Calculated properties

Q: What does r2SCAN ΔSCF give for Sc replacing B in cubic boron arsenide (charge 0, atom: B with 4 As at 2.04 to 2.11 Å and 1 Sc at 2.67 Å, 2.7 Å from the defect) (remark: such values missed their lab check, which had only other elements; one k-point can split like atoms by about 0.3 eV)?
A: The core-level B 1s binding-energy shift (relative to the perfect crystal) is 0.22 eV, the initial-state part of the B 1s shift (relative to the perfect crystal) is 0.29 eV and the final-state (screening) part of the B 1s shift (relative to the perfect crystal) is -0.07 eV.

Task: estimate the RPBE ΔSCF on r2SCAN+rVV10 geometries result for a B atom (in BCl2; bonded to 2 Cl, and to 3 Ta of the surface) of the adsorbed product of the step BCl3 → BCl2* + Cl* on adsorbate-free Ta (110) facet (coverage 0.81 per nm²) (remark: not checked against measurements; the product may have lower forms).
Answer: core-level B 1s binding-energy shift (relative to B bonded to 3 Cl in gaseous BCl3, after adding the adsorbate-free surface's work function) -5.46 eV